Computed values

compound  space group  system  method  remark  result
Ga-Zn-O in the amorphous phase (Ga:Zn at. ratio 1:5)  -  Zn atom (bonded to 4 O; 3.09 Å from the defect) at interstitial H (charge -1; as H on metal; nearest metals Zn at 1.6 Å, Zn at 1.7 Å, Zn at 3.1 Å, Zn at 3.5 Å and Ga at 3.5 Å)  LAK on r²SCAN geometries  such values missed their lab check; a learned potential made the glass; usually not the lowest form at this charge; includes a lasting rearrangement of the glass  nuclear quadrupole coupling constant C_Q of ⁶⁷Zn -17.2 MHz
surface of dried amorphous SiO2, with exposed Si atoms under strain and 1.4 free OH per square nanometre  -  C atom (bonded to 3 H and N; one of 4 alike) of intact adsorbed Zr(NEtMe)4, adsorbed at a surface density of 0.69 × 10¹⁴ per cm²  r²SCAN on r²SCAN+rVV10 geometries  one small patch, and a learned potential made the glass; the surface is metastable, as it has a lower form; at best metastable, as a reacted form is lower  Bader effective charge of carbon in the ground state 0.52 e; Bader charge on C in the core-hole state, including the charge of the hole -0.76 e; Bader electron gain ΔN of the adsorbate in response to core ionization (overestimates the transferred charge) 0.08; range of initial-state C 1s core-level shifts among like atoms (max − min) 0.64 eV
wurtzite aluminium nitride  P6_3mc  Zn_Al–V_Al, μ_tot(q = -2) = 2 μB, μ_tot(q = -3) = 1 μB, q = -3 in a metastable atomic configuration  HISS  the pair isn't bound at some charges; such values missed their lab check  emission FWHM at 0 K for electron capture in charge state -2 0.61 eV; photoluminescence linewidth at 0 K for recombination of a valence-band hole with the defect in charge state -3 0.59 eV
the reactant complex of the gas-phase protolysis Ti(NH2)3Cl + NH3 → Ti(NH2)4 + HCl  -  singlet  PBE0-D3(BJ)//ωB97X-D3(BJ)  not checked against measurements  relative enthalpy ΔH at 298 K (isolated reactants taken as zero) -36.5 kJ/mol
gaseous Pt(CH3O)F5  -  -  PBE0-D3(BJ)//ωB97X-D3(BJ)  the singlet is spin-contaminated, so the true gap may be twice this; a species has a lower, rearranged form; strong spin-orbit coupling is left out  spin-state splitting (singlet minus triplet) 4.8 kJ/mol
t-HfO2 (112) slab in vacuum (P42/nmc, 8 cation layers)  -  indices for (a, b, c) = (3.6, 3.6, 5.2) Å, 1 H2O(ads) per 36 Å² on each side  one-shot HSE06 on r²SCAN+rVV10 orbitals and geometries  not checked against measurements; it may have no barrier to the lower form; sensitive to the arrangement of H; only metastable; the k-mesh can miss a band edge  two-surface average ionization energy (IE) 8.13 eV; χ (mean of both faces) 2.04 eV
zinc-blende gallium monoarsenide  F-43m  Mo_Ga, M_tot = 1 μ_B at q = 0, M_tot = 0 μ_B at q = -1  HSE06  the spin is unsure  total mass-weighted distortion ΔQ (0/-1) 1.05 amu^½ Å; maximum ionic displacement between the 0 and -1 charge states 0.04 Å
bare β-Si3N4 (10-10) surface  -  surface Si atom (bonded to 3 N, and to C of the adsorbate; 0.4 Å above the adsorbate-free surface's top heavy atom) beside intact adsorbed acetic acid, adsorbed at a surface density of 0.76 × 10¹⁴ per cm²  r²SCAN ΔSCF on r²SCAN+rVV10 geometries  its lab check passed, but had no case like this; at best metastable, as a reacted form is lower; a bond of the surface opens  Si 2p3/2 binding energy (referenced to the vacuum level of the adsorbate-free surface, calibrated to one measured line) 107.03 eV; EB(Si 2p3/2) − EB(substrate Si 2p3/2) -0.35 eV; initial-state part of BE(Si 2p3/2) − BE(substrate Si 2p3/2) -0.39 eV; core-hole screening contribution to the Si 2p3/2 BE shift relative to the substrate signal 0.04 eV
4H-carborundum  -  P_C–Ti_Si, 4H polytype, charge 0, spin 1/2, on the quasi-cubic site of C and the quasi-cubic site of Si, about Cs symmetry, nucleus: Si with 4 C at 1.83 to 1.90 Å, 3.23 Å from the atom with the most spin, mean of 2 alike  r²SCAN on HSE06 geometries  not fully relaxed  net spin within the atom's Voronoi cell 0.007 electrons
Si (elemental silicon)  Fd-3m  substitutional W on the Si site at a perfect 60° dislocation, Burgers vector 1/2⟨110⟩, line along ⟨110⟩, glide plane (111), core structure: glide set, with a 5/7 ring and its core atoms paired along the line, one defect per 15.4 Å of line  r²SCAN  this method missed its lab check  binding energy to the dislocation (positive = attractive) at a Fermi level 0.21 eV above the VBM 1.17 eV; binding energy to the dislocation (positive = attractive) at a Fermi level 0.34 eV above the VBM 1.06 eV
Mg adatom on bare TiC(100)  -  -  r²SCAN+rVV10  this method missed its lab check on barriers  lowest hopping diffusion barrier 0.261 eV
amorphous Ga-Zn oxide (Ga:Zn = 1:1)  -  O atom (bonded to 1 Ga and 3 Zn at 1.84 to 2.28 Å), defect-free, quenched sample 4  HSE06 on r²SCAN geometries  such values missed their lab check; a learned potential made the glass  ¹⁷O quadrupolar coupling constant C_Q -3.44 MHz